Calculated properties

Pca2₁ ZrO2, (111) film, ε_biax = +1%, homogeneous ferroelectric switching, oxygen-crossing path, Pbcm intermediate structure; LDA (remark: not checked against measurements); switching barrier E_b: 145.5 meV per formula unit; P_s = ΔP/2 along the c axis: 67.5 μC/cm²
HCHO on the 2×1 Si(100) surface, each dimer half OH- and half H-terminated, with the OH ends all on one side of the row, coverage 0.85 per nm², reacted: its O on 1 Si, its C on 1 Si, inserted into a surface bond, and in the surface 1 Si-Si bond opened; rev-vdW-DF2//r2SCAN+rVV10 (remark: not checked against measurements; other products may be lower); reactive adsorption energy relative to the gas-phase molecule (negative = exothermic): -1.85 eV